Computed values

We ran LAK on r2SCAN geometries on an O atom (bonded to 1 In, 1 Ga and 2 Zn at 1.95 to 2.25 Å) in a-InGaZnO4 obtained at a quenching rate of 270 K ps⁻¹ (pristine, quenched model 5) (remark: such values missed their lab check; a learned potential made the glass) and found that its ¹⁷O quadrupole coupling constant (C_Q) is 1.78 MHz.